{"formula": "(101) surface of α-cristobalite SiO2 with a single-silanol density of 4.9 nm⁻²", "case": "adsorbed product of the step O-Hf(OiPr)3* + H2O → O-Hf(OH)(OiPr)2* + iPrOH (earlier: Hf(OiPr)4 monomer binds at O-H and loses OiPr as iPrOH), adsorbate coverage of 0.61 per nm²", "xc": "r²SCAN on r²SCAN+rVV10 geometries", "remark": "the product may have lower forms", "ΔE_vac relative to the adsorbate-free surface [eV]": -0.61}
{"formula": "clean α-Al2O3(0001)", "case": "reacted HI (split into I (on Al) and H (on O)), adsorbate coverage of 0.73 per nm²", "xc": "r²SCAN on r²SCAN+rVV10 geometries", "remark": "other products may be lower", "ΔE_vac relative to the adsorbate-free surface [eV]": 0.68}
{"formula": "p(2×2) asymmetric-dimer reconstruction of clean Si(100)", "case": "intact adsorbed BuSH, adsorbate coverage of 0.85 per nm²", "xc": "r²SCAN on r²SCAN+rVV10 geometries", "ΔE_vac relative to the adsorbate-free surface [eV]": -0.86}
{"formula": "bare AlN(10-10)", "case": "adsorbed product of the step MoO2Cl2 → MoO2Cl* + Cl*, coverage 1.08 per nm²", "xc": "r²SCAN on r²SCAN+rVV10 geometries", "remark": "the product may have lower forms", "ΔE_vac relative to the adsorbate-free surface [eV]": 1.06}
{"formula": "hydroxylated monoclinic HfO2(-111), with 2.3 terminal OH and 2.3 bridging OH per nm²", "case": "adsorbed product of the step O-H* + O-HfI3* → (O)2HfI2* + HI (earlier: HfI4 binds at O-H and loses I as HI), coverage 0.76 per nm²", "xc": "r²SCAN on r²SCAN+rVV10 geometries", "remark": "the product may have lower forms", "ΔE_vac relative to the adsorbate-free surface [eV]": 0.97}